DFT results

- Li3YBi2 (Pmn2_1): hybrid DFT (HSE06) calculated band gap 0.89 eV
- Cs2LiInF6 (Fm-3m): QSGW calculated band gap 11.70 eV
- Na2PdTeSe (Cmc2_1): hybrid DFT (HSE06) calculated band gap 1.30 eV
- PdGe2Se4 (P2/m): r2SCAN+rVV10 lowest optical vibration at Γ 45 cm⁻¹, highest vibration at Γ, with the longitudinal shift 315 cm⁻¹
- TbFeC2 (Amm2): r2SCAN, Reuss's bound at 300 K Reuss bulk modulus at 300 K by r2SCAN 140.9 GPa
- GaNbF6 (R-3): r2SCAN+D4 calculated least direct gap 3.94 eV
- BaH2 (P4/nmm): r2SCAN+rVV10 net magnetic moment 0.00 μB per atom
- LiCdBSe3 (Cc): r2SCAN+rVV10 volume 22.8 Å³ per atom